First-principles data

We ran r2SCAN on Ge-site In in WGeSi in C2/m (1 in every 12 substituted) and found that its lattice constant a is 8.679 Å, its lattice constant b is 3.276 Å, its lattice constant c is 6.570 Å, its mean distance from the doped site to its 10 nearest neighbours is 2.751 Å and its change in volume per atom is 1.286 %.
When a (100)-oriented surface of silver copper indium sulfide AgCuIn₂S₄ in I4̄ (8.4 Å thick film) is calculated with PBEsol, the calculated smallest direct gap is 0.820 eV.